[MS-B86bl] Al4GeNi5 (space group P4/mmm): DOS near EF (about ±0.2 eV) = 0.393 states/eV per atom
[AM05] BaO6Ti2Tl (space group Cm): DOS near EF (about ±0.2 eV) = 0.446 states/eV per atom
[mBEEF] cubic LaO3Ti, external pressure of 16 GPa: DOS near EF (about ±0.2 eV) = 0.391 states/eV per atom
[BLYP] Te5Tl2 (space group C2/m): DOS near EF (about ±0.2 eV) = 0.366 states/eV per atom
[PBEsol] Ca3TaO6 (space group C2/m): DOS near EF (about ±0.2 eV) = 0.989 states/eV per atom
[mBEEF] Mn2Pt3Al (space group P4mm): DOS near EF (about ±0.2 eV) = 0.557 states/eV per atom, near-EF spin polarization = 14.15 %, maximum site-projected spin moment = 3.923 μB
[PBEsol] SmRh3B (space group Pm-3m): DOS near EF (about ±0.2 eV) = 2.327 states/eV per atom, near-EF spin polarization = 72.04 %, GH = 75.97 GPa, modulus of elasticity (Hill average) = 200.8 GPa, elastic stiffness constant C11 = 339.5 GPa, elastic stiffness constant C12 = 112.0 GPa
[LDA (VWN)] As3Sc2Ti (space group I4/mmm): DOS near EF (about ±0.2 eV) = 0.444 states/eV per atom
[r2SCAN] NbW (space group Cmmm): DOS near EF (about ±0.2 eV) = 0.668 states/eV per atom, Fermi velocity averaged over the Fermi surface = 7.090 10⁵ m/s, structural energy difference relative to the Cmme form = -11.77 meV atom⁻¹
[AM05] Al2CuNi (space group Imm2), ε_biax = +2% in the (001) plane: DOS near EF (about ±0.2 eV) = 0.397 states/eV per atom, Fermi velocity averaged over the Fermi surface = 6.414 10⁵ m/s
[LDA] As4Te3 (space group R-3m): DOS near EF (about ±0.2 eV) = 0.073 states/eV per atom
[HSE06] LuNiZn4 (space group F-43m): DOS near EF (about ±0.2 eV) = 0.502 states/eV per atom